1. CH3NCH2/C54-TiSi2(131) (Si/Ti-terminated, axis convention a < b < c): rev-vdW-DF2 zero-point energy change on adsorption 0.07 eV, net Bader charge on the adsorbate -1.38 e, work function change on adsorption (one adsorbate per 1.11 nm²) -0.41 eV, highest harmonic wavenumber of the adsorbate 2976 cm-1
2. 4H-SiC (#186), Pd incorporated on the Si sublattice, on the hexagonal site of Si, net spin 2 μB at charge 0 and 3 μB at charge -1: HSE06 transition level above valence band (0/-1) 1.50 eV, transition level below conduction band (0/-1) 1.64 eV
3. short-circuited Ru(0001)/Pca2_1-Hf0.5Zr0.5O2(111)/Ru(0001) heterostructure, 6 cation planes thick, ordered alloy, hcp Ru strained to fit the film, abrupt single-domain model, polarization counted from cubic fluorite, polarized from bottom to top, with one O vacancy just above cation plane 1 from the bottom (by its place in the cubic fluorite), on a site that is fourfold in the bulk, one per 45 Å², neutral cell: LDA on r2SCAN+rVV10 geometries (remark: not checked against measurements) vacancy formation energy (relative to O2 at 0 K, uncorrected) 5.00 eV
4. α-cristobalite SiO2(101) with 4.9 OCH3 per nm², recoil ejection of H from the surface, kick along the outward normal to the H atom, which has 1 H-C bond to the surface and is outermost, 1.63 nm² cell at 0 K: r2SCAN molecular dynamics (remark: not checked against measurements) outward kinetic energy left to the H once it has escaped (estimated after a recoil of 4.96 eV) 0.15 eV, outward kinetic energy left to the H once it has escaped (estimated after a recoil of 6.807 eV) 2.05 eV
5. O-covered TiN(100) at a coverage of 16.8 O atoms/nm², starting from the clean surface, 0.71 nm² cell: r2SCAN+rVV10 (remark: a rebuilt layer, which a real surface needn't reach; the slab may be too thin) number of broken back bonds in the cell 32
6. dissociation of adsorbed H2 into 2 adsorbed H atoms on Mo(110) at an O precoverage of 10.7 nm⁻², 1.12 nm² cell: harmonic transition-state theory on optB88-vdW//rev-vdW-DF2 (remark: the same calculation in rev-vdW-DF2 missed its lab check on clean surfaces' barriers; the layer has a lower arrangement that the search missed) log10 of the forward rate constant in s⁻¹ (200 °C) 11.6, log10 of the forward rate constant in s⁻¹ (300 °C) 11.8, log10 of the forward rate constant in s⁻¹ (400 °C) 11.9, log10 of the reaction probability per collision from the gas (300 °C, if the layer doesn't block it) -1.9
7. NiAl (#221), N-O pair (both atoms off-center substitutionals on Ni sites), CsCl type structure, 108-site supercell: RPBE on rescaled r2SCAN geometries (remark: not checked against measurements; may include binding to the vacancies beside the guests; the two sharing one site, which wasn't tried, may be lower; the interaction reaches far, so further shells and periodic images may matter) binding energy (of the most stable configuration found, positive if they attract) 1.236 eV
8. amorphous HfO2 with 6.7 OH/nm², reaction Hf(NMe2)4 → HfC8H24N4(H)* (in which the surface's O-H bond parts, with what it took from the surface in brackets; Hf(NMe2)4 = tetrakis(dimethylamido)hafnium) at a full inhibitor layer of bis(dimethylamino)dimethylsilane (bound by SiMe2(NMe2)2 + H* → SiC4H12N* + C2H7N; 1.7 per nm²), 1.19 nm² cell, gas at 10 Pa: transition-state theory on HSE06-D3(BJ)//r2SCAN+rVV10 (remark: not checked against measurements; one patch of a glass that a learned potential made; with estimated vibrations) log10 of the rate constant of the reaction from the adsorbed state in s⁻¹ (250 °C) 3.2
9. a-SiO2/a-InGaZnO4 stack (model 2), O atom (bonded to 1 H at 1.00 Å, 1 Zn at 1.87 Å and 1 In at 2.03 Å; bonded to the added H; 5.1 Å into the amorphous InGaZnO4 from the interface) at W on Ga's site with added H (charge +4; 5.9 Å into the amorphous InGaZnO4 from the interface) in a stack: r2SCAN ΔSCF on HSE06 geometries (remark: atoms' shifts narrowly missed their lab check; one small model of the interface; includes a wider rearrangement of the stack) core-level O 1s binding-energy shift (relative to the same atom without the defect) 2.05 eV
10. bare Ru(0001) surface relative to amorphous Ta2O5 with 4.7 OH nm⁻², initial uptake of bis(acetylacetonato)dicarbonylruthenium with no inhibitor, precursor at 10 Pa: transition-state theory on r2SCAN+rVV10 (no better than guessing on published processes) (remark: this method missed its lab check on sticking probabilities; first steps on ideal surfaces, not a film's selectivity; one patch of a glass that a learned potential made; the slab has a lower form; this approach missed its lab check on selectivity; uptake on Ru(0001) may be too high; uptake on Ta2O5 may be too low) log10 of the uptake rate on Ru(0001) over that on Ta2O5 (250 °C) 5.6, log10 of the uptake rate on Ru(0001) over that on Ta2O5 (350 °C) 5.9
11. two-atom system of uncharged Na and Cl in free space, lowest electronic state found, spin-unrestricted: scalar-relativistic r2SCAN (remark: spin-contaminated, so the true ground state's may differ) net number of unpaired spins (0.125 Å apart) 0.00, net number of unpaired spins (0.15 Å apart) 0.00, net number of unpaired spins (0.2 Å apart) 0.00, net number of unpaired spins (0.25 Å apart) 0.00, net number of unpaired spins (0.3 Å apart) 0.00
12. hydrogen interstitial (H_i) in a-In-Ga-Zn-O with In:Ga:Zn = 1:2:1, mean over sites: r2SCAN (remark: a learned potential made the glass; not checked against measurements; the RPA puts such levels lower in energy; some of its traps are shallow in r2SCAN, and may ionise in a larger cell) transition level below conduction band (+1/-1) -0.71 eV, transition level below conduction band (+1/-1, after any downhill hop at each charge) -0.72 eV
13. amorphous InGaZnO4 of low density (5.24 g/cm³), Zn atom (bonded to 4 O at 1.88 to 2.17 Å), defect-free, quenched sample 7: HSE06 on r2SCAN geometries (remark: such values missed their lab check; a learned potential made the glass) quadrupole coupling C_Q of ⁶⁷Zn -25.5 MHz
14. Si0.5Ge0.5(100)-(2×1), one H per dimer atom, with 0.8 H per nm² then replaced by F, reaction H(surface) + HF(g) → F(surface) + H2(g), 1.23 nm² cell: (RPA+rSE)@PBEsol//r2SCAN+rVV10 (remark: r2SCAN+rVV10 missed its lab check on metals; one random arrangement of the alloy) mean reaction energy (from zero up to this coverage) -1.15 eV
15. aqueous reaction of water with the SiO2 model cluster Si(OSiH3)(OH)2-OSiH3 that breaks the Si–O bond, 3 further explicit waters, in pure water, an alternative to the lowest path found, associative path: DLPNO-CCSD(T)/CBS//B3LYP-D4 plus ωB97M-V/SMD solvation (remark: this method missed its lab check) Gibbs energy barrier at 25 °C (largest rise from the reactants or any minimum reached first) 107.1 kJ/mol
16. 180° ferroelectric domain wall parallel to (010) in the polar orthorhombic (Pca2_1) phase of ZrO2, with the tetragonal pattern kept and the polar layers in register, strained across the polar axis by 0% along a and -1.5% along b: PBEsol (remark: not checked against measurements) wall energy 338.4 mJ/m², barrier for the whole wall to move one step (with oxygen staying in its cation tetrahedron) 28.6 mJ/m², change in polarization across the wall (with oxygen staying in its cation tetrahedron) 114.6 μC/cm²
17. reaction 3 Mo(PF3)6(g) + SiH4(g) → Mo3Si(s) + 18 PF3(g) + 2 H2(g): RPBE//rev-vdW-DF2 (remark: this method missed its lab check, putting depositions too far uphill) electronic reaction energy 4.29 eV, reaction free energy with each gas at 1 bar (200 °C) -9.40 eV, reaction free energy with each gas at 1 bar (300 °C) -11.97 eV, reaction free energy with each gas at 1 bar (400 °C) -14.49 eV
18. CH3C(CH)N/W(110): optB88-vdW//rev-vdW-DF2 (remark: the same calculation in rev-vdW-DF2 missed its lab check) formation energy (against CH4(g), NH3(g) and H2(g)) 0.77 eV
19. Si(100)-(2×1), with one H on each dimer atom, RuO4 adsorbed, 1.18 nm² cell: transition-state theory on optB88-vdW//r2SCAN+rVV10 (remark: not checked against measurements; a lower, reacted state exists; an electron probably moves on adsorption) Arrhenius activation energy of molecular desorption (250 °C) 0.31 eV, log10 of the rate constant of molecular desorption in s⁻¹ (150 °C) 11.4, log10 of the rate constant of molecular desorption in s⁻¹ (250 °C) 12.2, log10 of the rate constant of molecular desorption in s⁻¹ (350 °C) 12.6, log10 of the rate constant of molecular desorption in s⁻¹ (450 °C) 12.9
20. wurtzite AlN (P63mc), C on N's site next to a vacancy of N, charge +3, spin 1/2, about Cs symmetry, nucleus: Al with 3 N at 1.87 to 1.88 Å and 1 C at 2.08 Å, 2.08 Å from the atom with the most spin, mean of 2 alike: HSE06 (remark: the isotropic part lacks core polarization) principal ²⁷Al hyperfine value (smallest in size) 3.82 MHz, principal ²⁷Al hyperfine value (middle in size) 4.71 MHz, principal ²⁷Al hyperfine value (largest in size) 40.1 MHz
21. half-Heusler MgAuSn: HSE06 (remark: not checked against measurements) Fermi surface area summed over both spins 25.6 Å⁻², mean Fermi velocity 12.4 ×10⁵ m/s, density of states at the Fermi level 0.302 states/(eV atom)
22. polar orthorhombic (Pca21) HfO2 with Mg on 3.12% of the cation sites and compensating vacancies on 1.56% of the O sites, (111) film at +3% biaxial strain, one quasi-random Hf31MgO63 cell, uniform polarization reversal with oxygen crossing the cation planes, through Pbcm: r2SCAN+rVV10 (remark: not checked against measurements) switching barrier 175.5 meV per formula unit, energy of the reversed state relative to the start, with the dopants left in place -3.7 meV per formula unit, spontaneous polarization (half the charge switched along c) 74.0 μC/cm², spontaneous polarization (normal to the film) 41.7 μC/cm²
23. bare RuAl(110) surface, surface Ru atom (bonded to 6 Al and 4 Ru, and to W of the adsorbate; 0.1 Å above the adsorbate-free surface's top heavy atom) beside reacted WF6 (split into F4W (on Al and Ru) and 2 × F (on Al and Ru)), coverage 1.00 per nm²: RPBE ΔSCF on r2SCAN+rVV10 geometries (remark: its lab check passed, but had no case like this; its calibration, in a metal, may not carry over; other products may be lower) core-level Ru 3d5/2 binding energy (from the Fermi level, calibrated to one measured line) 279.46 eV
24. BF2(NH3) → BF2 + NH3 (gas phase): B2GP-PLYP-D3(BJ)//ωB97X-D3(BJ) (remark: not checked against measurements) bond dissociation energy at 0 K 0.73 eV